Calculated properties

Within r²SCAN, C14 HfOs2 is found to have a density of 18.74 g/cm³, an energy above competing phases of 87 meV/atom, a cohesive energy of 7.96 eV/atom and a states at Fermi level of 0.85 per eV per atom.
Cu1 P3 Si2 (space group Cc) (spin-unpolarized) was studied in r²SCAN, where its density equals 3.30 g/cm³ and its cohesive energy equals 4.17 eV/atom.
La1 O4 Pd3 (space group Pm-3n) was studied in PBE, where its density equals 8.20 g/cm³, its energy above competing phases equals 36 meV/atom, its cohesive energy equals 4.84 eV/atom and its states at Fermi level equals 0.42 per eV per atom.
Within r²SCAN, Fe1 Ir3 Lu2 (space group P63/mmc) is found to have a density of 16.06 g/cm³, an energy above competing phases of 20 meV/atom, a cohesive energy of 6.58 eV/atom and a states at Fermi level of 0.60 per eV per atom.
Within r2SCAN+U, F4 Fe1 Tl1 (space group P4/mbm) is found to have a density of 6.06 g/cm³ and an energy above competing phases of 12 meV/atom.
Ag1 In1 Zr2 (space group I4/mmm) was studied in r²SCAN, where its density equals 7.99 g/cm³, its energy above competing phases equals 50 meV/atom, its cohesive energy equals 4.38 eV/atom and its states at Fermi level equals 0.66 per eV per atom.
Within r²SCAN, Hg5 Sm3 (space group P-62m) is found to have a density of 11.56 g/cm³ and a states at Fermi level of 0.633 per eV per atom.
Ag1 P2 S6 V1 (space group P2/c) was studied in r²SCAN, where its density equals 3.17 g/cm³, its energy above competing phases equals -16 meV/atom and its cohesive energy equals 3.74 eV/atom.
Within r2SCAN+rVV10, Ba1 Ni3 Si4 Zn1 (space group Cmcm) (spin-unpolarized) is found to have a density of 5.90 g/cm³, a cohesive energy of 4.65 eV/atom and a states at Fermi level of 0.256 per eV per atom.
O2 W1 (space group P42/mnm) was studied in r2SCAN+U, where its density equals 10.23 g/cm³, its energy above competing phases equals -15 meV/atom and its states at Fermi level equals 0.05 per eV per atom. Experiment gives O2 W1 (monoclinic, P21/c) a density of 10.82 g/cm³ (X-ray density).
Within PBE, Pr2Zn17 (space group R-3m) is found to have a density of 7.33 g/cm³, an energy above competing phases of -6 meV/atom and a states at Fermi level of 0.23 per eV per atom.
Within r²SCAN, Na3 O18 P6 Y1 (space group P312) is found to have a density of 2.76 g/cm³, an energy above competing phases of 34 meV/atom and a cohesive energy of 5.34 eV/atom.
Nb3Zn4Al3 (space group Cmmm) was studied in r²SCAN, where its density equals 6.69 g/cm³, its cohesive energy equals 3.92 eV/atom and its states at Fermi level equals 0.30 per eV per atom.
Au2 Ba1 P4 (space group Fddd) was studied in r²SCAN, where its density equals 6.44 g/cm³, its energy above competing phases equals 30 meV/atom and its cohesive energy equals 3.76 eV/atom.
Within r2SCAN+U, Ba2 O6 V1 W1 (space group R-3m) is found to have a density of 7.25 g/cm³ and an energy above competing phases of 50 meV/atom.
Within r²SCAN, KTl (space group P63/mmc) is found to have a density of 5.17 g/cm³, an energy above competing phases of 35 meV/atom, a cohesive energy of 1.62 eV/atom and a states at Fermi level of 0.15 per eV per atom.